Calculated properties

Task: estimate the PBEsol ΔSCF on HSE06 geometries result for a C atom (bonded to 4 Si at 1.88 Å; 3.1 Å from the defect's centre; 3.7 Å into the 4H-SiC from the interface) at a C vacancy (charge 0; 6.9 Å into the 4H-SiC from the interface) in a stack of SiO2/4H-SiC(11-20) interface (remark: atoms' shifts narrowly missed their lab check; one small model of the interface).
Answer: shift in the carbon 1s core-electron binding energy from its mean inside the pristine 4H-SiC -0.03 eV, initial-state C 1s CLS vs. the mean line of the defect-free 4H-SiC interior 0.06 eV and core-hole relaxation contribution to the C 1s chemical shift vs. the defect-free 4H-SiC interior average -0.09 eV

Task: estimate the r2SCAN ΔSCF on r2SCAN+rVV10 geometries result for a C atom (in C12H15HfO; bonded to 3 H and C; one of 2 alike) of the adsorbed product of the step O-Hf(MeCp)2(OMe)* + H2O → O-Hf(MeCp)2(OH)* + MeOH (earlier: Hf(MeCp)2Me(OMe) binds at O-H and loses Me as CH4) on (101) face of alpha-cristobalite SiO2 carrying 4.9 hydroxyls per square nanometre as single silanols (coverage 0.61 × 10¹⁴ cm⁻²) (remark: not checked against measurements; the product may have lower forms).
Answer: core-level C 1s binding-energy shift (relative to C bonded to 3 H and C in gaseous Hf(MeCp)2Me(OMe)) 0.19 eV

Task: estimate the r2SCAN ΔSCF on r2SCAN+rVV10 geometries result for a C atom (in C5HF6O2; bonded to H and 2 C) of reacted hexafluoroacetylacetone (enol) (split into C5HF6O2 (on Hf) and H (on O)) on hydroxylated monoclinic HfO2(001), with 7.6 bridging OH per nm² (coverage 0.95 per nm²) (remark: not checked against measurements; other products may be lower).
Answer: C 1s BE shift from C bonded to H and 2 C in Hhfac vapor -1.97 eV, initial-state part of the C 1s shift (relative to C bonded to H and 2 C in gaseous Hhfac) -0.80 eV and final-state (screening) part of the C 1s shift (relative to C bonded to H and 2 C in gaseous Hhfac) -1.17 eV